First-principles data

We ran HSE on the (110) surface of LaCu2F6 (C2/m) (7.4 Å thick) and found that its net moment is 0.11 μB per atom. We ran GGA-PBEsol on TaW3Mo2N6 (P3m1) and found that its bulk modulus is 292 GPa. We ran DFT-LDA on Zr3Co (Cmcm) and found that its density of states within about 0.4 eV of the Fermi level is 1.204 states/eV per atom. When the (001) surface of DyAlO3 (Pnma) (10.3 Å film) is calculated with GGA-PBEsol (remark: doubtful: the gap is so narrow that the bands may be crossed or inverted), the calculated band gap is 0.04 eV. We ran r²SCAN on the Bi_Cd defect in BeCdGe2As4 (I-4) (substituted fraction x = 1/5) and found that its substitution energy is 2.41 eV. We ran r²SCAN on the (100) surface of Co2PtNi3Al6 (P2/m) (18.3 Å thick) and found that its density of states within about 0.2 eV of the Fermi level is 0.378 states/eV per atom, its spin polarisation near the Fermi level is 0.56 % and its largest spin moment on one atom is 1.274 μB. When V5Mo (Cmmm) is calculated with r2SCAN-L, the density of states within about 0.2 eV of the Fermi level is 1.445 states/eV per atom. When the neutral V_Sb defect (site 1 of 5) in Ga6PSb5 (Pm) (24-atom cell, chemical potentials of the pure elements) is calculated with DFT-LDA (remark: doubtful: it includes the strain energy of another functional's geometry), the defect formation energy is 2.96 eV.